Computed values

r2SCAN+rVV10 run on AgBr4Cu2Li [#121] finished: 4d orbital population per Ag atom (occupied states) = 9.9, DOS-weighted average of E − E_VBM over occupied Ag 4d states = -3.34 eV, 3d orbital population per Cu atom (occupied states) = 9.9, DOS-weighted average of E − E_VBM over occupied Cu 3d states = -0.88 eV, 4p orbital population per Br atom (occupied states) = 5.6, DOS-weighted average of E − E_VBM over occupied Br 4p states = -4.16 eV
r2SCAN+rVV10 run on C22H20Mn2N4O12P2 [#2] finished: 2p orbital population per N atom (occupied states) = 3.4, DOS-weighted average of E − E_VBM over occupied N 2p states = -5.37 eV, 1s orbital population per H atom (occupied states) = 0.6, DOS-weighted average of E − E_VBM over occupied H 1s states = -7.38 eV, 3d orbital population per Mn atom (occupied states) = 5.2, DOS-weighted average of E − E_VBM over occupied Mn 3d states = -1.61 eV
DFT (r2SCAN) run on Al5LaNiPt [#44] finished: 5d orbital population per La atom (occupied states) = 2.2, occupied La 5d band center relative to the Fermi level = -2.48 eV, 4f orbital population per La atom (occupied states) = 0.2, occupied La 4f band center relative to the Fermi level = -1.59 eV, 3d orbital population per Ni atom (occupied states) = 8.9, occupied Ni 3d band center relative to the Fermi level = -2.44 eV
DFT (r2SCAN) run on In3Sb3Sc10 [#189] finished: 5s orbital population per Sb atom (occupied states) = 1.5, occupied Sb 5s band center relative to the Fermi level = -10.17 eV, 5p orbital population per Sb atom (occupied states) = 3.9, occupied Sb 5p band center relative to the Fermi level = -3.37 eV
r2SCAN+rVV10 run on CmSb3S6 [P21/m] finished: 3p orbital population per S atom (occupied states) = 4.6, DOS-weighted average of E − E_VBM over occupied S 3p states = -2.76 eV
DFT (r2SCAN) run on Ge2La3Ni [#62] finished: 4s orbital population per Ge atom (occupied states) = 1.4, occupied Ge 4s band center relative to the Fermi level = -8.05 eV, 4p orbital population per Ge atom (occupied states) = 3.1, occupied Ge 4p band center relative to the Fermi level = -1.85 eV
DFT (r2SCAN) run on PtRh6W [#12] finished: 5d orbital population per W atom (occupied states) = 4.7, occupied W 5d band center relative to the Fermi level = -3.47 eV, 4d orbital population per Rh atom (occupied states) = 8.2, occupied Rh 4d band center relative to the Fermi level = -3.09 eV, 5d orbital population per Pt atom (occupied states) = 8.9, occupied Pt 5d band center relative to the Fermi level = -3.63 eV
DFT (r2SCAN) run on ClF6Na2 [#14] finished: 3p orbital population per Cl atom (occupied states) = 3.1, DOS-weighted average of E − E_VBM over occupied Cl 3p states = -6.32 eV, 2p orbital population per F atom (occupied states) = 5.5, DOS-weighted average of E − E_VBM over occupied F 2p states = -2.49 eV
r2SCAN+rVV10 run on C12H8CaN2O6 [#14] finished: 1s orbital population per H atom (occupied states) = 0.7, DOS-weighted average of E − E_VBM over occupied H 1s states = -6.22 eV
DFT (r2SCAN) run on CuPZn [#156] finished: 3d orbital population per Cu atom (occupied states) = 9.7, occupied Cu 3d band center relative to the Fermi level = -3.72 eV, 3d orbital population per Zn atom (occupied states) = 10, occupied Zn 3d band center relative to the Fermi level = -8.12 eV, 3p orbital population per P atom (occupied states) = 4.5, occupied P 3p band center relative to the Fermi level = -4.21 eV
DFT (r2SCAN) run on CaLaAgSi3 [Fmmm] finished: 5d orbital population per La atom (occupied states) = 2.3, occupied La 5d band center relative to the Fermi level = -2.27 eV, 4f orbital population per La atom (occupied states) = 0.1, occupied La 4f band center relative to the Fermi level = -2.19 eV, 4d orbital population per Ag atom (occupied states) = 9.7, occupied Ag 4d band center relative to the Fermi level = -5.85 eV
DFT (r2SCAN) run on Ba2GeIn [#38] finished: 4s orbital population per Ge atom (occupied states) = 1.6, occupied Ge 4s band center relative to the Fermi level = -7.69 eV, 4p orbital population per Ge atom (occupied states) = 3.7, occupied Ge 4p band center relative to the Fermi level = -1.43 eV
DFT (r2SCAN) run on PS3Y4 [#65] finished: 4d orbital population per Y atom (occupied states) = 2.1, 3p orbital population per P atom (occupied states) = 3.9, occupied P 3p band center relative to the Fermi level = -3.63 eV, 3p orbital population per S atom (occupied states) = 4.7, occupied S 3p band center relative to the Fermi level = -5.43 eV
DFT (r2SCAN) run on VCr2Ru [F-43m] finished: 3d orbital population per V atom (occupied states) = 3.9, occupied V 3d band center relative to the Fermi level = -2.26 eV, 3d orbital population per Cr atom (occupied states) = 5.0, occupied Cr 3d band center relative to the Fermi level = -2.50 eV, 4d orbital population per Ru atom (occupied states) = 7.3, occupied Ru 4d band center relative to the Fermi level = -3.38 eV
r2SCAN+rVV10 run on La4Te3Zn [#65] finished: 5s orbital population per Te atom (occupied states) = 1.6, occupied Te 5s band center relative to the Fermi level = -11.91 eV, 5p orbital population per Te atom (occupied states) = 4.4, occupied Te 5p band center relative to the Fermi level = -3.65 eV
DFT (r2SCAN) run on SrGaGe [P-6m2] finished: 4s orbital population per Ga atom (occupied states) = 1.1, occupied Ga 4s band center relative to the Fermi level = -7.51 eV, 4p orbital population per Ga atom (occupied states) = 2.6, occupied Ga 4p band center relative to the Fermi level = -3.34 eV, 4s orbital population per Ge atom (occupied states) = 1.3, occupied Ge 4s band center relative to the Fermi level = -9.40 eV
DFT (r2SCAN) run on Sc2Ta3Ge4 [P21/c] finished: 4p orbital population per Ge atom (occupied states) = 3.0, occupied Ge 4p band center relative to the Fermi level = -3.48 eV
DFT (r2SCAN) run on KPb [#142] finished: 3p orbital population per K atom (occupied states) = 6.0, DOS-weighted average of E − E_VBM over occupied K 3p states = -15.43 eV, 6s orbital population per Pb atom (occupied states) = 1.7, DOS-weighted average of E − E_VBM over occupied Pb 6s states = -7.85 eV, 6p orbital population per Pb atom (occupied states) = 2.9, DOS-weighted average of E − E_VBM over occupied Pb 6p states = -1.27 eV
DFT (r2SCAN) run on CuFe5Hf6 [#71] finished: 5d orbital population per Hf atom (occupied states) = 3.2, occupied Hf 5d band center relative to the Fermi level = -2.35 eV, 3d orbital population per Fe atom (occupied states) = 6.9, occupied Fe 3d band center relative to the Fermi level = -1.62 eV, 3d orbital population per Cu atom (occupied states) = 9.6, occupied Cu 3d band center relative to the Fermi level = -3.67 eV
DFT (r2SCAN) run on Fe5Ir [#123] finished: 3d orbital population per Fe atom (occupied states) = 6.7, occupied Fe 3d band center relative to the Fermi level = -2.60 eV, 5d orbital population per Ir atom (occupied states) = 8.1, occupied Ir 5d band center relative to the Fermi level = -3.26 eV
DFT (r2SCAN) run on NbAs2 (niobium diarsenide) [#12] finished: 4d orbital population per Nb atom (occupied states) = 4.3, occupied Nb 4d band center relative to the Fermi level = -2.62 eV, 4s orbital population per As atom (occupied states) = 1.6, occupied As 4s band center relative to the Fermi level = -11.00 eV, 4p orbital population per As atom (occupied states) = 3.4, occupied As 4p band center relative to the Fermi level = -3.26 eV
DFT (r2SCAN) run on Co6RhPt [P-6m2] finished: 3d orbital population per Co atom (occupied states) = 7.7, occupied Co 3d band center relative to the Fermi level = -2.68 eV, 4d orbital population per Rh atom (occupied states) = 8.4, occupied Rh 4d band center relative to the Fermi level = -2.84 eV, 5d orbital population per Pt atom (occupied states) = 9.0, occupied Pt 5d band center relative to the Fermi level = -4.12 eV
DFT (r2SCAN) run on Ba2Ge3Pt4Sb [#115] finished: 5p orbital population per Ba atom (occupied states) = 6.0, occupied Ba 5p band center relative to the Fermi level = -13.30 eV, 5d orbital population per Pt atom (occupied states) = 9.1, occupied Pt 5d band center relative to the Fermi level = -3.46 eV, 4s orbital population per Ge atom (occupied states) = 1.6, occupied Ge 4s band center relative to the Fermi level = -8.69 eV
DFT (r2SCAN) run on CoLaNP [#129] finished: 5d orbital population per La atom (occupied states) = 1.7, occupied La 5d band center relative to the Fermi level = -3.50 eV, 4f orbital population per La atom (occupied states) = 0.2, occupied La 4f band center relative to the Fermi level = -2.59 eV, 3d orbital population per Co atom (occupied states) = 8.0, occupied Co 3d band center relative to the Fermi level = -2.19 eV
DFT (r2SCAN) run on α-lithium boron nitride finished: 2p orbital population per B atom (occupied states) = 1.5, DOS-weighted average of E − E_VBM over occupied B 2p states = -3.26 eV, 2p orbital population per N atom (occupied states) = 4.5, DOS-weighted average of E − E_VBM over occupied N 2p states = -2.31 eV
DFT (r2SCAN) run on Pd2Sc7SeTe [#44] finished: 3d orbital population per Sc atom (occupied states) = 1.8, occupied Sc 3d band center relative to the Fermi level = -1.68 eV, 4d orbital population per Pd atom (occupied states) = 9.2, occupied Pd 4d band center relative to the Fermi level = -3.88 eV, 5s orbital population per Te atom (occupied states) = 1.7, occupied Te 5s band center relative to the Fermi level = -12.59 eV
DFT (r2SCAN) run on LiNpRh2 [P4/mmm] finished: 6d orbital population per Np atom (occupied states) = 2.8, occupied Np 6d band center relative to the Fermi level = -2.90 eV, 5f orbital population per Np atom (occupied states) = 4.0, occupied Np 5f band center relative to the Fermi level = -1.40 eV, 4d orbital population per Rh atom (occupied states) = 8.3, occupied Rh 4d band center relative to the Fermi level = -2.59 eV
DFT (r2SCAN) run on BiO6Re2 [#15] finished: 2p orbital population per O atom (occupied states) = 4.9, occupied O 2p band center relative to the Fermi level = -5.46 eV
r2SCAN+rVV10 run on Br6GeRb2Sr [#14] finished: 4p orbital population per Rb atom (occupied states) = 6.0, DOS-weighted average of E − E_VBM over occupied Rb 4p states = -9.63 eV, 4s orbital population per Ge atom (occupied states) = 2.0, DOS-weighted average of E − E_VBM over occupied Ge 4s states = -5.80 eV, 4p orbital population per Ge atom (occupied states) = 1.6, 4p orbital population per Br atom (occupied states) = 5.6
r2SCAN+U run on F9K5Pu [#36] finished: 2p orbital population per F atom (occupied states) = 5.7, DOS-weighted average of E − E_VBM over occupied F 2p states = -2.01 eV
DFT (r2SCAN) run on Au4Ga2Zr3 [#12] finished: 4d orbital population per Zr atom (occupied states) = 3.1, occupied Zr 4d band center relative to the Fermi level = -2.44 eV, 5d orbital population per Au atom (occupied states) = 9.5, occupied Au 5d band center relative to the Fermi level = -5.37 eV, 4s orbital population per Ga atom (occupied states) = 1.3, occupied Ga 4s band center relative to the Fermi level = -7.15 eV
DFT (r2SCAN) run on GaGe2NdO7 [#14] finished: 5d orbital population per Nd atom (occupied states) = 1.1, DOS-weighted average of E − E_VBM over occupied Nd 5d states = -2.59 eV, 4s orbital population per Ga atom (occupied states) = 0.5, DOS-weighted average of E − E_VBM over occupied Ga 4s states = -6.00 eV, 4p orbital population per Ga atom (occupied states) = 0.7, DOS-weighted average of E − E_VBM over occupied Ga 4p states = -3.61 eV